Calculated properties

| compound | space group | case | functional | result |
|---|---|---|---|---|
| digallium tritelluride (Ga2Te3) | P2_1/m | - | SevenNet-0 (machine-learned potential) | lowest zone-center optical phonon frequency (negative if imaginary) 23.07 cm⁻¹ |
| CrTiSi3C5 | P3m1 | +1% biaxial strain in the (0001) plane | N12 | lowest zone-center optical phonon frequency (negative if imaginary) 87.77 cm⁻¹ |
| SrHfO3 | Cmcm | - | MACE-MPA-0 (machine-learned potential) | lowest zone-center optical phonon frequency (negative if imaginary) 59.85 cm⁻¹ |
| HfSn2S6 | R-3 | - | vdW-DF3-opt2 | lowest zone-center optical phonon frequency (negative if imaginary) 13.64 cm⁻¹ |
| Sb2Al3P5 | I-4m2 | at 3 GPa | LDA | lowest zone-center optical phonon frequency (negative if imaginary) -43.30 cm⁻¹ |
| Al2Se2ClBr | Cm | on the lattice of Al2Te2ClBr | rVV10 | lowest zone-center optical phonon frequency (negative if imaginary) 38.21 cm⁻¹ |
| LaPtTe | P-6m2 | - | PET-OMat-S (machine-learned potential) | lowest zone-center optical phonon frequency (negative if imaginary) -41.03 cm⁻¹ |
| MgSc2GeO6 | P-3m1 | +0.8% biaxial strain in the (0001) plane | r²SCAN | lowest zone-center optical phonon frequency (negative if imaginary) 58.71 cm⁻¹ |
| KZrO3 | C2/m | - | MACE-MPA-0 (machine-learned potential) | lowest zone-center optical phonon frequency (negative if imaginary) 95.05 cm⁻¹ |
| SrZrN2 | R-3m | - | PBEsol | lowest zone-center optical phonon frequency (negative if imaginary) 102.5 cm⁻¹; average lattice thermal conductivity at 300 K 8.001 W/m·K; lattice thermal conductivity κ_⊥ (normal to c) at 300 K 8.076 W/m·K; c-axis lattice thermal conductivity at 300 K 7.851 W/m·K; Tr(κ_L)/3 at 300 K with zero isotopic mass variance 8.079 W/m·K |
| Ga5As4Sb | R3m | at 6 GPa | r²SCAN | lowest zone-center optical phonon frequency (negative if imaginary) 37.93 cm⁻¹ |
| ZrPd2 | I4/mmm | on the lattice of TiPd2 | WC | lowest zone-center optical phonon frequency (negative if imaginary) 181.6 cm⁻¹ |